Computed values

CdIn2SeTe3 (space group P1), neutral In vacancy (site 1 of 2), 35-atom cell, from the pure elements / BEEF-vdW (remark: doubtful: it includes the strain energy of another functional's geometry) / E_f 2.54 eV
Au12In3Sb (space group Fmm2) / r²SCAN / V/N 18.7 Å^3/atom
monoclinic BaSr4O5 (space group C2/m, #12) / HISS (remark: doubtful) / me* 0.51 mₑ
PdAuIn2, (110) surface slab, roughly 12 angstroms thick / r²SCAN (remark: doubtful) / average DOS within approximately ±0.2 eV of the Fermi level 0.288 states/eV per atom
Sr2Au2Al (space group C2/m), neutral Sr vacancy (8-fold site), 30-atom cell / mBEEF / average DOS within approximately ±0.4 eV of the Fermi level 0.585 states/eV per atom
rhombohedral InBiTe2 (space group R3m, #160) / TASK / hole conductivity effective mass (directional harmonic mean) 0.136 mₑ
rhombohedral RaB2SnO6 (space group R-3, #148), P-for-O substitution (P_O), 1 in every 18 substituted / rMS-RPBEl / cell spin magnetic moment 1 Bohr magnetons / maximum atom-resolved spin moment 0.373 Bohr magnetons
triclinic Be2AlGaSi2N6 (space group P1, #1) / PBEsol / average high-frequency dielectric constant 4.799 / n∞ (orientational average) 2.191
rhombohedral W2PtAl3 (space group R-3m, #166) / WC / calculated E_gap 0.00 eV
Sm-type lithium metal, (0001) surface, 14.9 Å thin film / BLYP / work function 2.84 eV; vs experiment: Li (phase not stated): work function = 2.9 eV (polycrystal, flagged as not well substantiated, field emission)
Fe2Pd8Pt (space group C2/m) / MS1 / average DOS within approximately ±0.4 eV of the Fermi level 0.824 states/eV per atom / spin polarization around the Fermi energy -27.06 % / maximum atom-resolved spin moment 3.456 Bohr magnetons
Hf3Ti2W3C4 (space group P3m1), neutral W-on-Hf antisite (site 2 of 3), 48-atom cell, from the pure elements / PBEsol / E_f 0.26 eV
hexagonal CaAu6Zn6 (space group P6/mmm, #191) / PBEsol / length of lattice vector a 5.228 Å / cell length c 8.944 Å
triclinic ZrSe2Br2 (space group P-1, #2) / rVV10 / ΔHf -1.26 eV/atom
orthorhombic ZrPtGe (space group Pnma, #62), (010) surface, 7.9 Å thin film / PBEsol / average DOS within approximately ±0.2 eV of the Fermi level 0.686 states/eV per atom
hexagonal SnZnTe2 (space group P63mc, #186), two-dimensional (2D) nanosheet, 2-layer stack / HISS / calculated minimum direct band gap 1.141 eV